PdFe in R-3m, Mn atom occupying a Fe lattice site, 12.5% Mn-doped
functional: DFT (PBE)
density of states within about 0.4 eV of the Fermi energy: 0.996 states/eV per atom
DOS spin polarization near EF: -63.96 %
total spin moment ms of the cell: 26.59 μ_B
maximum atom-resolved spin moment: 3.625 μ_B

WRuO4 in Cmmm
functional: DFT (PBEsol)
density of states within about 0.2 eV of the Fermi energy: 0.468 states/eV per atom

SnPbS2(110) surface in P4/mmm, slab thickness = 8.7 Å
functional: DFT (PBEsol)
E_vac − E_CBM: 3.64 eV

Rb2SnF6 in P-3m1, (10-10) surface, 21.4 Å film
functional: HSE06@PBE
theoretical minimum direct band gap: 7.572 eV

NaZnSb in P4/nmm, (100) surface, 4.4 Å film
functional: CHGNet 0.3.0 (machine-learned potential)
E_surf: 0.12 J/m^2

FeNi2(110) surface in I4/mmm, slab thickness = 3.6 Å
functional: DFT (PBE)
mean nearest-neighbour distance: 2.420 Å
distance between the top and bottom atomic planes of the slab: 1.790 Å
separation of the closest pair of atoms: 2.405 Å

4H-carborundum(10-10) surface, 10.7 Å slab, dangling bonds saturated with H
functional: HSE06@PBE
theoretical Eg: 3.57 eV
expt.: bulk SiC (4H, P63mc): band gap = 3.3 eV

Ga4Te2SeS in Cm, freestanding sheet, number of layers: 2
functional: DFT (LDA)
remark: doubtful
E_vac − E_CBM: 4.30 eV

W2AlN in P6_3/mmc
functional: DFT (PBE)
a: 2.835 Å
cell parameter along the c axis: 14.91 Å

WMoS4 in C2/m
functional: PBE+D3(BJ)
volume: 17.3 Å^3/atom

NbW in Cmmm, (100) surface, 6.4 Å film
functional: DFT (PBEsol)
E_surf: 3.78 J/m^2

Fe6Co2PtNi3 in Amm2
functional: PET-OMat-S (machine-learned potential)
Hill shear modulus: 60.68 GPa
Hill-averaged Young's modulus: 161.9 GPa
νH: 0.334